## missing O atom near the interface of amorphous Al2O3 with amorphous InGaZn4O7, a-Al2O3 side of interface 2, d = 0.4 Å
TASK results
remark: one site in one model; one charge is only metastable; the defect moves or rebonds away from this site; a lower state of another sort isn't counted; an unsure charge correction; a lower structure may be missing; the same calculation in HSE06 missed its lab check
transition level above valence band of amorphous InGaZn4O7 (+2/+1): 3.15 eV
transition level above valence band of amorphous InGaZn4O7 (+2/0): 2.34 eV

## In on Hf's site near the interface of amorphous HfO2 on amorphous InGaZn4O7, 0.6 Å into the amorphous HfO2 from interface 2, at a site bonded to 7 O
r²SCAN results
remark: one site in one model; a metastable level in HSE06; not converged with the cell's size; the same calculation in HSE06 missed its lab check
transition level above valence band of amorphous InGaZn4O7 (0/-1): 0.27 eV